DFT results

Crystal, Case, Functional, Remark, Result
amorphous Ga-Zn oxide (Ga:Zn = 1:1), "O atom (neighbours Ga at 1.85 Å (which has 4 O), Ga at 1.86 Å (4 O), Zn at 2.10 Å (3 O); 3.36 Å from the defect) at an O vacancy (charge 0; the missing O was bonded to 2 Ga and 1 Zn; nearest metals Ga at 1.6 Å, Zn at 1.7 Å, Ga at 2.8 Å, Zn at 3.0 Å and Ga at 3.2 Å), 1 eV broadening, energy scale calibrated to ZnO's measured peak", LAK with a full core hole on r2SCAN geometries, not checked against measurements; a learned potential made the glass, peak cross-section of the O K-edge absorption (1st of 2 peaks) 1.08 Mb; peak cross-section of the O K-edge absorption (2nd of 2 peaks) 0.44 Mb
amorphous InGaZnO4 with a low mass density of 5.53 g cm⁻³, "O atom (neighbours Zn at 1.87 Å (which has 3 O), Zn at 1.90 Å (4 O), In at 2.07 Å (4 O)), defect-free, melt-quenched sample 8, broadened by 1 eV, energy scale aligned to the experimental peak of ZnO", r2SCAN with a full core hole, not checked against measurements; a learned potential made the glass, peak cross-section of the O K-edge absorption (1st of 4 peaks) 0.93 Mb; peak cross-section of the O K-edge absorption (2nd of 4 peaks) 0.79 Mb; peak cross-section of the O K-edge absorption (3rd of 4 peaks) 0.51 Mb; peak cross-section of the O K-edge absorption (4th of 4 peaks) 0.51 Mb